First-principles data

We ran r²SCAN+rVV10 on the (111) facet of vacancy-ordered double perovskite potassium hexachlorotitanate (22.5 Å film) and found that its EA is 4.62 eV.

We ran r²SCAN+rVV10 on the (0001) facet of MgMn2F6 (R-3) (20.3 Å film) and found that its maximum local spin moment is 4.405 μB.